Simulation summary

Formula & Symmetry & Theory & Remark & Structural energy difference relative to the I41/amd form [meV atom⁻¹] \\
\hline
rhombohedral CdCu$_2$O$_4$ & R3m & PBEsol & doubtful: it includes the strain energy of another functional's geometry & 95.35 \\